Simulation summary

crystal  symmetry  case  functional  remark  result
clean Ge(001)-2×1  -  band of the antisymmetric C-H stretch of CH3 bonded to Si (2 modes per cell) at the reacting site after the step SiH3CH3(g) → SiH2CH3* + H* (at the two atoms of one dimer (bare Ge and bare Ge)), 2.6 nm² cell  rev-vdW-DF2  the product may have lower forms  average length of the bonds undergoing the stretching vibration 1.102 angstrom
AlH2(EtCp) adsorbed on Al-terminated NiAl(100)  -  -  rev-vdW-DF2  this method missed its lab check on binding energies; an adsorbate's ring lies on the surface, and has nearly left its metal  harmonic free energy of adsorption at 10 Pa and 200 °C -1.93 eV; harmonic free energy of adsorption at 10 Pa and 300 °C -1.59 eV; harmonic free energy of adsorption at 10 Pa and 400 °C -1.25 eV
wurtzite GaN  P63mc, no. 186  B atom occupying a N lattice site, defect charge -1, spin moment 1 μB, n_def = 1×10²⁰ cm⁻³, scattering by free carriers excluded, direction-averaged  PBEsol (partly with r²SCAN force constants) + T-matrix and Boltzmann transport  the same calculation in r2SCAN missed its lab check on dopants that give free carriers; leaves out scattering by the defect's spin or reorientation; the change in the bonds probably reaches beyond the atoms calculated; from a small supercell, whose images affect the defect strongly  κ_lat at 300 K with the defects modeled as pure mass disorder 224 W/mK
α-cristobalite SiO2(101) surface with a coverage of 4.9 F/nm²  -  etch step (*O)2SiF2 + CF3(g) → (*O)SiF2(CF3) + *O• (CF3• breaking the Si-O back bond, from the Si side; once the site has reacted with 1 HF), cell area 1.63 nm²  transition-state theory on RPBE//r²SCAN+rVV10  r2SCAN+rVV10 missed its lab check on barriers; a lower path may exist; semilocal DFT tends to lower or remove radicals' barriers  log10(r/s⁻¹) for barrier crossing per vacant site from the gas at 1 Torr and 25 °C -40.5; log10(r/s⁻¹) for barrier crossing per vacant site from the gas at 1 Torr and 250 °C -22.3; log10(r/s⁻¹) for barrier crossing per vacant site from the gas at 1 Torr and 600 °C -12.4
bare HfO2(-111) in the monoclinic phase  -  reaction WCl5 → WCl4* + Cl* (dissociative adsorption), 1.31 nm² supercell  ωB97M-V//r²SCAN+rVV10  r2SCAN+rVV10 missed its lab check on barriers  activation barrier relative to the adsorbed state 0.45 eV; transition-state energy relative to the separated reactants -3.54 eV; reverse activation energy 0.63 eV
Ru_4/θ-TaN(0001):NH (1 ML, on the next N sites)  -  most stable configuration found, no reaction with the surface  RPBE  the same calculation in r2SCAN+rVV10 missed its lab check; the intact adatom is only metastable; rests on an intact structure that is metastable against reacting with the surface; an idealized termination  island binding energy per atom with respect to well-separated adatoms (> 0 if bound) 1.23 eV; ΔE for detaching one adatom to infinite separation on the surface 2.09 eV
bare Ag(111) substrate  -  ordered monolayer of the thiol C7H8S (R-SH → RS* + ½ H2, R = benzyl), molecular coverage 3.97 nm⁻², 2 per periodic cell  optB88-vdW on rev-vdW-DF2 geometries  not checked against measurements; noisy by about 0.05 eV  work function Φ of the uncoated substrate 4.81 eV
monoclinic ZrO2  P21/c, no. 14  native O interstitial adjacent to a Ti atom occupying a Zr lattice site, charge -1, spin 1/2, about C1 symmetry, nucleus: O with 1 O at 2.04 Å and 3 Zr at 2.09 to 2.22 Å, 2.04 Å from the atom with the most spin  DD-PBE0 on HSE06 geometries  this charge is never the stable one  ¹⁷O A_iso -49.0 MHz; axial component of the ¹⁷O hyperfine tensor, (A∥ − A_iso)/2 -65.7 MHz; electric quadrupole interaction constant eQV_zz/h of O-17 -4.38 MHz; Voronoi spin population of the atom 0.393 electrons
amorphous gallium-zinc oxide (1:1 Ga:Zn)  -  Ga atom (bonded to 4 O; 3.33 Å from the defect) at an O vacancy holding one H (charge +1; as H on metal; the missing O was bonded to 2 Ga and 1 Zn; nearest metals Zn at 1.9 Å, Ga at 2.0 Å, Ga at 3.1 Å, Zn at 3.3 Å and Zn at 3.5 Å)  HSE06 on r²SCAN geometries  such values missed their lab check; a learned potential made the glass  C_Q(⁷¹Ga) -20.9 MHz
product complex of the gas-phase reaction Ru(dmpd)2 + Si(NH2)4 → Ru(dmpd)(NH2) + Si(NH2)3(CH(C(CH2)(CH3))2)  -  singlet; second reactant: a molecular model of an amino group; surface modeled: silicon nitride; dmpd: 2,4-dimethylpentadienyl  ωB97X-D3(BJ)  -  interatomic distance R(Ru-C) for the bond cleaved during the reaction 4.49 angstrom; MBO of the Ru–C bond that breaks in the reaction 0.00; interatomic distance R(Si-N) for the bond cleaved during the reaction 3.44 angstrom; MBO of the Si–N bond that breaks in the reaction 0.00; Ru–N distance (bond formed in the reaction) 2.09 angstrom; Mayer bond index of the Ru-N bond that the reaction creates 0.74
alpha-Al2O3  -  Mg atom occupying an Al lattice site adjacent to a Hf atom occupying an Al lattice site, charge +1, spin 1/2, about C1 symmetry, nucleus: Hf with 6 O at 1.97 to 2.14 Å, part of the defect, 4.34 Å from the atom with the most spin  r²SCAN on HSE06 geometries  -  Voronoi spin population of the atom 0.000 electrons
Si(001) with an overlayer of Si4O5N2  -  O atom (bonded to 2 Si at 1.61 to 1.63 Å with an angle of 158°; 2.5 Å from the defect's centre; 0.6 Å into the amorphous Si4O5N2 from the interface) at a regular Si-Si bond with added F (charge +1; 0.9 Å into the Si from the interface) in a stack  HSE  one small model of the interface  IAO atomic charge of oxygen in the electronic ground state -0.89 e
nitrogen vacancy near the SiO2/GaN(1-100) interface  -  1.7-Å depth into GaN relative to interface 1, bonded to 4 Ga atoms  r²SCAN  one site in one model; the defect moves or rebonds away from this site; includes a wider rearrangement of the stack; its rebonding leaves an atom further out short of a bond; the same calculation in HSE06 missed its lab check  U_eff (q = +2) 0.40 eV
the reaction SiCl4* → SiCl3* + Cl* on Si-terminated Mo3Si(110) precovered with 16.3 O per nm²  -  1.35 nm² cell  r²SCAN+rVV10//rev-vdW-DF2  the same calculation in rev-vdW-DF2 missed its lab check on clean surfaces' barriers; the barrier may be too high, as the path starts above the reactants' lowest state; the surface itself rearranges; counts from the reactant's rearranged layer; the top may be too high, as its layer is in a higher form than the reactant's; the search may have missed a lower arrangement of the layer; may include a further rebuilding of the surface; the barrier may be too low, as DFT didn't follow the whole path; a lower path may have been missed  ETS relative to the gas-phase reactant 1.09 eV
a-SiO2/a-InGaZnO4 stack (model 2)  -  added N atom (bonded to 1 H at 1.01 Å and 2 Si at 1.69 to 1.70 Å; 5.9 Å into the amorphous SiO2 from the other interface) at an O vacancy with added NH (charge 0; 6.3 Å into the amorphous SiO2 from the interface) in a stack  PBEsol ΔSCF on HSE06 geometries  atoms' shifts narrowly missed their lab check; one small model of the interface  N 1s BE vs. amorphous InGaZnO4 VBM (calibrated to one measured line) 396.73 eV
product complex of the gas-phase protolysis MnCp2 + HI → MnCpI + CpH  -  sextet  r²SCAN-D4//ωB97X-D3(BJ)  not checked against measurements; a ground state's spin is unsure  ΔH(298 K) relative to separated reactants -103.2 kJ/mol